DFT results

Sb2ScY (space group P-3m1, #164), (10-10) slab, 14.5-Å-thick slab by r2SCAN+SOC -> workfunction 4.65 eV
AuBiIn (space group P6_3mc, #186), (11-20) slab, 9.0-Å-thick slab by r²SCAN -> workfunction 3.82 eV
CoSnY (space group Pnma, #62), (100) slab, 7.2-Å-thick slab by EV93 -> workfunction 3.86 eV
AlRh2Ta (space group P4/mmm, #123), (110) slab, 10.2-Å-thick slab by PBEsol -> workfunction 4.71 eV
TaPd3, (10-10) film, about 14 Å thick ({10-10} on the underlying hexagonal axes), with Ni for the outermost Pd by HSEsol -> workfunction 4.92 eV
Pt2SiY (space group Pnma, #62), (100) slab, 7.3-Å-thick slab by r2SCAN+SOC -> workfunction 4.89 eV
Cr4Mo (space group I4/m, #87), (110) slab, 9.1-Å-thick slab by BEEF-vdW -> workfunction 4.05 eV
Co2Ni3Pt4 (space group C2/m, #12), (100) slab, 12.2-Å-thick slab by HISS -> workfunction 4.73 eV
PtPd2Te6 (space group R-3), (11-20) surface, 10.5 Å film by HSE06 -> workfunction 5.09 eV
S5Sc6Si (space group C2/m, #12), (010) slab, 5.5-Å-thick slab by r²SCAN -> workfunction 2.78 eV
Au4MgYZn2, (11-20)-oriented film, thickness ~9 Å, Ag replacing the outermost Au atoms by PBEsol -> workfunction 4.06 eV
PtSSe, P substituting for Se (site 3 of 4) in a sheet, 1 in 12 by HSE06 -> workfunction 5.78 eV
Au3Cu2Zn3 (space group P-62m, #189), (10-10) slab, 18.1-Å-thick slab by LDA (remark: doubtful: the k-mesh, or the interpolation on it, may be too coarse) -> workfunction 4.48 eV
Ca2RhZn3 (space group P6_3/mmc, #194), (10-10) slab, 13.8-Å-thick slab by r²SCAN -> workfunction 2.58 eV
BaYAg2 (space group P4/mmm), (110) surface, 5.3 Å film by r²SCAN -> workfunction 2.61 eV
BaGaPd2 (space group Pmmn, #59), (100) slab, 8.7-Å-thick slab by PBEsol -> workfunction 3.21 eV
VPd6Cu5 (space group Cmmm), (010) surface, 11.7 Å film by r2SCAN+SOC -> workfunction 4.64 eV
CoSc2Si2 (space group C2/m, #12), (010) slab, 5.9-Å-thick slab by r²SCAN -> workfunction 4.01 eV
Al6Rh5Ru (space group Immm, #71), (001) slab, 12.6-Å-thick slab by r2SCAN+D3(BJ)-ATM -> workfunction 4.79 eV
CuGa2Sc2 (space group P4/mbm, #127), (100) slab, 9.7-Å-thick slab by HSE06 -> workfunction 3.27 eV
Al3Ni5 (space group Pbam, #55), (100) slab, 9.9-Å-thick slab by r2SCAN-L -> workfunction 4.40 eV
BrRhTe, neutral Te_Br defect in a sheet, simulation box of 36 atoms by HSE06 (remark: doubtful) -> workfunction 5.77 eV
Hf4VN4 (space group I4/m), (110) surface, 19.5 Å film by PBEsol -> workfunction 2.96 eV
CrMn2C (space group Cmcm), (110) surface, 12.6 Å film by r²SCAN (remark: doubtful) -> workfunction 3.91 eV